Calculated properties

When a neutral oxygen vacancy (site 3 of 4) in UPb<sub>2</sub>TeO<sub>8</sub> [P2<sub>1</sub>/c] (relative to the pure elements, supercell of 24 atoms) is calculated with SevenNet-0 (machine-learned potential), the ΔE<sub>f</sub> is 3.32 eV.
We ran DFT-HSE06 on a neutral platinum vacancy in Rh<sub>2</sub>PtIn [P4/mmm] (relative to the pure elements, supercell of 32 atoms) (remark: doubtful: it includes the strain energy of another functional's geometry) and found that its ΔE<sub>f</sub> is 2.21 eV.
We ran rVV10 on a neutral F interstitial in TaW2SnS8 [Imm2] (24-atom cell, from the pure elements) (remark: doubtful: the cells may differ in a second way, such as a distortion that only some of them made, so their differences needn't come from the stated change) and found that its ΔE<sub>f</sub> is -1.91 eV.
We ran DFT-PBEsol on a neutral indium-on-gallium antisite defect (site 2 of 3) in Sc<sub>2</sub>In<sub>3</sub>Ga<sub>3</sub>N<sub>8</sub> [Cm] (relative to the pure elements, supercell of 32 atoms) and found that its ΔE<sub>f</sub> is 1.01 eV.
When neutral copper in an interstitial position in Pb<sub>5</sub>S<sub>2</sub>Se<sub>3</sub> [C2/m] (relative to the pure elements, supercell of 30 atoms) is calculated with DFT-HSE06 (remark: doubtful: it includes the strain energy of another functional's geometry), the ΔE<sub>f</sub> is 1.26 eV.
We ran DFT-r2SCAN on a neutral oxygen vacancy (site 1 of 5) in Ca<sub>4</sub>Bi<sub>6</sub>O<sub>13</sub> [Amm2] (relative to the pure elements, supercell of 46 atoms) and found that its ΔE<sub>f</sub> is 2.16 eV.
We ran optB88-vdW on a neutral titanium-on-aluminum antisite defect (site 1 of 7) in Ti<sub>5</sub>Al<sub>11</sub> [P4mm] (supercell of 32 atoms, under titanium-rich conditions) (remark: doubtful: it includes the strain energy of another functional's geometry) and found that its ΔE<sub>f</sub> is -0.24 eV.
When the neutral U vacancy in Al₃Pd₂U [P6/mmm] (36-atom host supercell, chemical potentials taken from the elemental phases) is calculated with DFT-PBEsol (remark: not the ground state), the ΔE<sub>f</sub> is 2.76 eV.
We ran MACE-MPA-0 (machine-learned potential) on a neutral O interstitial in Ti5Si3N [P63/mcm] (36-atom cell, from the pure elements) and found that its ΔE<sub>f</sub> is -2.08 eV.
When a neutral In vacancy (next to 3 Ca, 6 In and 3 Pd) in CaPdIn4 [P21/m] (24-atom cell, from the pure elements) is calculated with OFR2 (remark: doubtful: it includes the strain energy of another functional's geometry), the ΔE<sub>f</sub> is 1.62 eV.
We ran vdW-DF2 on a neutral Te vacancy in NaInSeTe [Cc] (32-atom cell, from the pure elements) (remark: doubtful: it includes the strain energy of another functional's geometry) and found that its ΔE<sub>f</sub> is 0.81 eV.
When a neutral gallium-on-palladium antisite defect in MgRhPdGa [F-43m] (relative to the pure elements, supercell of 32 atoms) is calculated with DFT-PBEsol, the ΔE<sub>f</sub> is 1.95 eV.
We ran AM05 on a neutral Si vacancy (site 8 of 8) in Si2CGe [Pm] (32-atom cell, from the pure elements) (remark: doubtful: it includes the strain energy of another functional's geometry) and found that its ΔE<sub>f</sub> is 1.23 eV.
We ran vdW-DF-C09 on a neutral germanium-on-tin antisite defect in HfSn<sub>2</sub>GeO<sub>8</sub> [Immm] (relative to the pure elements, supercell of 24 atoms) (remark: doubtful: it includes the strain energy of another functional's geometry) and found that its ΔE<sub>f</sub> is 0.13 eV.
When a neutral niobium vacancy (site 1 of 3) in Nb<sub>5</sub>Ir<sub>7</sub> [Pmm2] (supercell of 24 atoms, under iridium-rich conditions) is calculated with MS0 (remark: doubtful: it includes the strain energy of another functional's geometry), the ΔE<sub>f</sub> is 1.79 eV.
When a neutral C interstitial in Zr10Si7 [P-31m] (34-atom cell, Si-rich) is calculated with DFT-HSE06 (remark: doubtful: it includes the strain energy of another functional's geometry), the ΔE<sub>f</sub> is -0.80 eV.